Compound; Symmetry; System; Functional; ΔEf [eV/atom]
PtRhNb; Pnma; spin-unpolarized; DFT-r2SCAN; -0.61